Computed values

formula; case; theory; remark; result
dicobalt hexacarbonyl tert-butylacetylene adsorbed on bare amorphous InGaZnO4; coverage 0.86 per nm², intact; r²SCAN+rVV10; one small patch, and a learned potential made the glass; "shortest adsorbate–surface O–Zn distance 2.25 angstrom; maximum change in Co–C bond length upon adsorption -0.029 angstrom; maximum change in C–O bond length upon adsorption 0.017 angstrom"
H2O adsorbed on bare wurtzite ZnO(10-10); coverage 0.75 per nm², intact; r²SCAN+rVV10; -; "shortest adsorbate–surface O–Zn distance 2.03 angstrom; closest H···O hydrogen-bonding contact from adsorbate O-H to the acceptor O 1.52 angstrom; maximum change in O–H bond length upon adsorption 0.070 angstrom"